Computed values

crystal & symmetry & case & theory & remark & result \\
\hline
YInS$_3$ (yttrium indium sulfide) & No. 11 & T = 300 K & r2SCAN+rVV10 & - & median group speed of heat-carrying modes in the direction of best heat conduction 1.8 km s⁻¹; median lifetime of heat-carrying phonons along the direction of highest thermal conductivity 12 ps \\
L10 NiCu & No. 123 & T = 300 K & r2SCAN & metallic, and in good metals electrons carry most of the heat; the lattice part leaves out scattering by electrons, so may be too high & phononic part of the thermal conductivity for heat flow along the crystallographic a axis 22 W/m-K; lattice thermal conductivity along the b axis 22 W/m-K; κ$_L$ along c 24 W/m-K \\